According to HSE06 on r2SCAN geometries, an O atom (bonded to 1 Ga and 2 Zn; 3.19 Å from the defect) at an O vacancy (charge 0; the missing O was bonded to 2 In and 2 Zn; nearest metals In at 1.4 Å, Zn at 2.0 Å, Zn at 2.0 Å, Zn at 3.3 Å and Ga at 3.3 Å) in amorphous InGaZnO4 quenched at 270 K/ps (remark: such values missed their lab check; a learned potential made the glass; the structure isn't a minimum in HSE06; includes a lasting rearrangement of the glass) has a ¹⁷O NMR quadrupolar coupling parameter C_Q of 5.85 MHz.